First-principles data

Cs2PtSSe (space group Imm2) by SevenNet-0 (machine-learned potential) => Hill shear modulus 13.98 GPa, Young's modulus (Voigt–Reuss–Hill average) 36.26 GPa, isotropic Poisson ratio (VRH) 0.296
Ti2MoP2 (space group P4/mbm) by PET-OMAD-S (machine-learned potential) => Hill shear modulus 98.87 GPa, Young's modulus (Voigt–Reuss–Hill average) 249.7 GPa, stiffness matrix element C11 294.8 GPa, stiffness matrix element C12 116.3 GPa, stiffness matrix element C13 123.1 GPa, stiffness matrix element C33 265.3 GPa